r2SCAN on r2SCAN+rVV10 geometries run on hydroxylated m-HfO2(-111) termination (per nm²: 2.3 terminal OH, 2.3 μ-OH, 2.3 H2O), surface Hf atom (bonded to 7 O, and to F of the adsorbate; 2.4 Å below the adsorbate-free surface's top heavy atom) beside intact adsorbed MoF6, coverage 0.76 per nm² (remark: a bond of the surface opens) finished: Bader charge of Hf (ground state) = 2.66 e, Bader charge of Hf (with the core hole, counting its charge) = 2.82 e
r2SCAN on r2SCAN+rVV10 geometries run on bare (101) surface of anatase TiO2, Hf atom (in C4H12HfN2; bonded to 2 N, and to 4 O of the surface) of the adsorbed product of the step Hf(NMe2)3* → Hf(NMe2)2* + NMe2* (earlier: Hf(NMe2)4 dissociates at its bond to NMe2), coverage 0.86 per nm² (remark: the product may have lower forms) finished: Bader charge of Hf (ground state) = 2.56 e, Bader charge of Hf (with the core hole, counting its charge) = 2.65 e, adsorbate's gain of Bader electrons with the core hole (which overstates the charge transfer) = 0.45